The (110) face of ScHfCu2 [P4/mmm] (4.5 Å film) was studied in GGA-PBEsol, where its surface energy per unit area equals 1.65 J/m^2.
The (010) face of Rb2CaHfSe4 [C2/m] (4.0 Å film) was studied in DFT-LDA (remark: doubtful: it includes the strain energy of another functional's geometry), where its surface energy per unit area equals 0.41 J/m^2.
The (010) face of anticotunnite Rb2S (10.1 Å film) was studied in PET-OMat-S (machine-learned potential), where its surface energy per unit area equals 0.20 J/m^2.
Within SevenNet-l3i5 (machine-learned potential), the (010) face of Co4SiGe [P2_1/m] (7.4 Å film) is found to have a surface energy per unit area of 1.93 J/m^2.